First-principles data

splitting of adsorbed SiI2CH3 into adsorbed SiICH3 and one iodine adatom on the silicon-terminated (10-11) plane of hexagonal MoSi2 by r2SCAN+rVV10//rev-vdW-DF2 (remark: the same calculation in rev-vdW-DF2 missed its lab check; the surface itself rearranges) → activation energy from the adsorbed reactant 0.17 eV
CF3CO* → CF2CO* + F* on Ru(0001) by rev-vdW-DF2 (remark: this method missed its lab check) → activation energy from the adsorbed reactant 0.74 eV